Calculated properties

Sc on Hf's site next to Y on Hf's site in monoclinic HfO2 [P21/c] (charge -1, spin 1/2, about C1 symmetry, nucleus: Hf with 7 O at 2.03 to 2.22 Å, 2.22 Å from the atom with the most spin) was studied in r2SCAN on HSE06 geometries (remark: this charge is never the stable one; the isotropic part lacks core polarization), where its ¹⁷⁷Hf isotropic hyperfine parameter a_iso equals -14.1 MHz and its dipolar ¹⁷⁷Hf hyperfine coupling constant T (A∥ = a_iso + 2T) equals -0.57 MHz.